Computed values

HCl-induced splitting of Sc(OH)F(H2O)-OSc(OH)2(H2O) (Sc2O3 model cluster) at its Sc–O bond under aqueous conditions, pathway with the new ligand coordinating to the metal first, 3 additional explicit waters, preformed etchant complex at 1 mol/L by LC-ωPBE-D3(BJ)/SMD//B3LYP-D4 (remark: this method missed its lab check; includes the metal's uptake of water; the metal may hold too few waters; forms with a further bridge, which can be much lower, were left out) => Gibbs energy of the first transition state relative to the separated reactants (Sc-Cl forms, 25 °C) -97.9 kJ/mol, Gibbs energy of the intermediate relative to the separated reactants (with the bond whole and a new group other than water on the metal, 25 °C) -133.1 kJ/mol, Gibbs energy of the second transition state relative to the separated reactants (Sc-O breaks, 25 °C) -82.2 kJ/mol
the aqueous cleavage of the Ge-Ge bond of Ge(GeH3)(OH)F-GeH3 (a cluster model of germanium) by water, 3 further explicit waters, in pure water, associative path by LC-ωPBE-D3(BJ)/SMD//B3LYP-D4 (remark: this method missed its lab check; in ωB97M-V/SMD it lies below a neighboring minimum, so is no barrier from that side) => Gibbs energy of the first transition state relative to the separated reactants (Ge-O forms and 2 H transfers, 25 °C) 64.1 kJ/mol, Gibbs energy of the third transition state relative to the separated reactants (H transfer, 25 °C) 136.5 kJ/mol
aqueous cleavage of the Sn-O bond of Sn(OH)3-OSn(OH)2CH3 (a cluster model of a tin-oxo resist) by HF with H3O⁺, pathway with the new ligand coordinating to the metal first, 3 additional explicit waters, preformed etchant complex at 1 mol/L by r²SCAN-D4/SMD//B3LYP-D4 (remark: this method missed its lab check; includes the metal's uptake of water; the metal may hold too few waters; forms with a further bridge, which can be much lower, were left out) => Gibbs energy of the first transition state relative to the separated reactants (Sn-F forms and H transfer, 25 °C) -56.7 kJ/mol, Gibbs energy of the intermediate relative to the separated reactants (with the bond whole and a new group other than water on the metal, 25 °C) -127.1 kJ/mol, Gibbs energy of the second transition state relative to the separated reactants (Sn-O breaks, 25 °C) -78.7 kJ/mol, Gibbs energy of the product complex relative to the separated reactants (25 °C) -107.7 kJ/mol
H3O⁺-mediated Si–O bond hydrolysis in Si(OSiH3)F2–OSiH3 (SiO2 cluster model) in aqueous solution, no further explicit waters, etchant at 1 mol/L, associative path by DLPNO-CCSD(T)/CBS//B3LYP-D4 plus ωB97M-V/SMD solvation (remark: this method missed its lab check; with so few waters the separated reactants lie too high, so the etchant seems too reactive) => Gibbs energy of the first transition state relative to the separated reactants (Si-O forms and H transfer, 25 °C) 107.7 kJ/mol, Gibbs energy of the intermediate relative to the separated reactants (adduct, 25 °C) 73.7 kJ/mol, Gibbs energy of the second transition state relative to the separated reactants (Si-O breaks and H transfer, 25 °C) 103.4 kJ/mol, Gibbs energy of the product complex relative to the separated reactants (25 °C) 53.6 kJ/mol
aqueous cleavage of the Si-C bond of SiF3-CH=CH2 (a cluster model of a low-k film, as made or after a plasma) by F⁻, 3 additional explicit water molecules, 1 M etchant, associative mechanism by DLPNO-CCSD(T)/CBS//B3LYP-D4 plus ωB97M-V/SMD solvation (remark: this method missed its lab check; no saddle was found, so a constrained structure stands in for it; in ωB97M-V/SMD it lies below a neighboring minimum, so is no barrier from that side) => Gibbs energy of the first transition state relative to the separated reactants (Si-F forms, 25 °C) 31.3 kJ/mol
Si-Br bond cleavage in Si(SiH3)3-Br (cluster model of halogen-etched Si) by aqueous HF2⁻, etchant 1 mol dm⁻³, 1 additional explicit solvent water, associative mechanism by ωB97M-V/C-PCM//B3LYP-D4 (remark: this method missed its lab check; no saddle was found, so a constrained structure stands in for it; in ωB97M-V/SMD it lies below a neighboring minimum, so is no barrier from that side; with so few waters the separated reactants lie too high, so the etchant seems too reactive) => Gibbs energy of the first transition state relative to the separated reactants (Si-F forms, 25 °C) 31.7 kJ/mol
the aqueous cleavage of the Si-O bond of Si(OSiH3)(OH)2-OSiH3 (a cluster model of SiO2) by acid hydrolysis with H3O⁺, 6 further explicit waters, etchant at 1 mol/L, associative path by ωB97M-V/C-PCM//B3LYP-D4 (remark: this method missed its lab check; in ωB97M-V/SMD it lies below a neighboring minimum, so is no barrier from that side; probably too high, as the hydronium must stay beside the bond) => Gibbs energy of the first transition state relative to the separated reactants (Si-O forms, 25 °C) 80.1 kJ/mol, Gibbs energy of the third transition state relative to the separated reactants (Si-O breaks and H transfer, 25 °C) 81.9 kJ/mol
reaction of H2PO4⁻(aq) with the low-k SiOCH model cluster Si(CH3)2(OH)-OSiH3 that cleaves the Si–O bond, 3 additional explicit water molecules, 1 M etchant, associative mechanism by PBE0-D3(BJ)/SMD//B3LYP-D4 (remark: this method missed its lab check; in ωB97M-V/SMD it lies below a neighboring minimum, so is no barrier from that side) => Gibbs energy of the first transition state relative to the separated reactants (Si-O forms and H transfer, 25 °C) 89.3 kJ/mol
Si-H bond cleavage in Si(SiH3)3-H (Si cluster model) by aqueous F⁻, no further explicit waters, etchant at 1 mol/L, associative path by LC-ωPBE-D3(BJ)/SMD//B3LYP-D4 (remark: this method missed its lab check; the vibrations don't confirm a saddle; with so few waters the separated reactants lie too high, so the etchant seems too reactive) => Gibbs energy of the first transition state relative to the separated reactants (Si-F forms, 25 °C) 16.8 kJ/mol
Si-Si bond-breaking attack of NH2O⁻(aq) on the SiH(SiH3)F-SiH3 cluster model of silicon, 3 additional explicit water molecules, 1 M etchant, associative mechanism by DLPNO-CCSD(T)/CBS//B3LYP-D4 plus ωB97M-V/SMD solvation (remark: this method missed its lab check; no saddle was found, so a constrained structure stands in for it) => Gibbs energy of the first transition state relative to the separated reactants (Si-O forms, 25 °C) 30.2 kJ/mol, Gibbs energy of the second transition state relative to the separated reactants (Si-Si breaks, 25 °C) 14.0 kJ/mol
B–O bond scission by F⁻(aq) in the BF2–OSi(OH)3 cluster model of borosilicate glass, 3 additional explicit water molecules, 1 M etchant, associative mechanism by r²SCAN-D4/SMD//B3LYP-D4 (remark: this method missed its lab check; no saddle was found, so a constrained structure stands in for it) => Gibbs energy of the first transition state relative to the separated reactants (B-O forms and H transfer, 25 °C) -1.6 kJ/mol
F⁻-induced Si–Si bond scission in the silicon model cluster SiF3–Si(OH)3 in water, 3 additional explicit water molecules, 1 M etchant, associative mechanism by PBE0-D3(BJ)/SMD//B3LYP-D4 (remark: this method missed its lab check) => Gibbs energy of the first transition state relative to the separated reactants (Si-F forms, 25 °C) 2.2 kJ/mol, Gibbs energy of the first intermediate relative to the separated reactants (adduct, 25 °C) -33.1 kJ/mol, Gibbs energy of the second transition state relative to the separated reactants (Si-O forms and H transfer, 25 °C) 37.2 kJ/mol, Gibbs energy of the second intermediate relative to the separated reactants (adduct, 25 °C) 35.2 kJ/mol, Gibbs energy of the third transition state relative to the separated reactants (Si-Si breaks, 25 °C) 74.8 kJ/mol, Gibbs energy of the third intermediate relative to the separated reactants (with the bond broken and a new group on the center, 25 °C) 46.0 kJ/mol
the aqueous cleavage of the Si-C bond of SiF3-CH2F (a cluster model of a low-k film, as made or after a plasma) by HF2⁻, 3 further explicit waters, etchant at 1 mol/L, associative path by ωB97M-V/SMD//B3LYP-D4 (remark: this method missed its lab check; no saddle was found, so a constrained structure stands in for it) => Gibbs energy of the first transition state relative to the separated reactants (Si-F forms and H transfer, 25 °C) 28.9 kJ/mol
aqueous cleavage of the Si-N bond of Si(SiH3)2(NH2)-NHSiH3 (a cluster model of silicon-rich nitride) by water (helped by H3PO4), 3 additional explicit water molecules, 1 M etchant, associative mechanism by r²SCAN-D4/SMD//B3LYP-D4 (remark: this method missed its lab check; no saddle was found, so a constrained structure stands in for it) => Gibbs energy of the first transition state relative to the separated reactants (Si-O forms, 25 °C) 16.6 kJ/mol, Gibbs energy of the sixth transition state relative to the separated reactants (Si-N breaks, 25 °C) -11.9 kJ/mol
hydrolysis of the Si-Si bond in Si(OH)3-SiH2SiH3 (a cluster model of silicon) in aqueous solution, +3 explicit H2O, pure H2O, associative by PBE0-D3(BJ)/SMD//B3LYP-D4 (remark: this method missed its lab check; in ωB97M-V/SMD it lies below a neighboring minimum, so is no barrier from that side) => Gibbs energy of the first transition state relative to the separated reactants (Si-O forms, 25 °C) 53.1 kJ/mol
Ge–Si bond oxidation in Ge(SiH3)(OH)F-SiH3 (SiGe model cluster) by aqueous HO2⁻, explicit solvation by 3 extra waters, 1 molar etchant, oxidation in more than one elementary step by LC-ωPBE-D3(BJ)/SMD//B3LYP-D4 (remark: this method missed its lab check; no saddle was found, so a constrained structure stands in for it) => Gibbs energy of the first transition state relative to the separated reactants (Si-O forms, 25 °C) 20.9 kJ/mol, Gibbs energy of the second transition state relative to the separated reactants (Ge-Si breaks, 25 °C) 18.0 kJ/mol